Task: estimate the vdW-DF-cx result for a (110)-oriented surface of orthorhombic ordered NiGe<sub>0.5</sub>Si<sub>0.5</sub> [#25] (6.9 Å film).
Answer: work function 4.7 eV

Q: What does r2SCAN give for the (001) surface of Hf3C2N [I4/mmm] (6.9 Å film)?
A: The work function is 3.2 eV.

Q: What does LDA give for a (11-20)-oriented surface of rhombohedral Sb (17.5 Å film)?
A: The work function is 4.6 eV.
In the lab, Sb (R-3m) shows a work function of 4.55 eV (polycrystal, preferred literature value).

Q: What does LDA give for a (0001)-oriented surface of hexagonal Mn<sub>3</sub>Sn [#194] (8.5 Å film)?
A: The work function is 4.4 eV.

Task: estimate the PBE+D3(BJ) result for a 2D sheet of monoclinic NbWSe<sub>4</sub> [#8] (2 layers).
Answer: work function 5.4 eV

Q: What does PBE give for a 2D sheet of Mo<sub>3</sub>NbV<sub>2</sub>S<sub>12</sub>?
A: The work function is 6.0 eV.

Q: What does r2SCAN+rVV10 give for a (10-11)-oriented surface of rhombohedral AuCu<sub>4</sub> [#166] (6.9 Å film)?
A: The work function is 4.7 eV.

Task: estimate the PBE+D3(BJ) result for a sheet of CuSe [P4/nmm] (3 layers).
Answer: work function 5.5 eV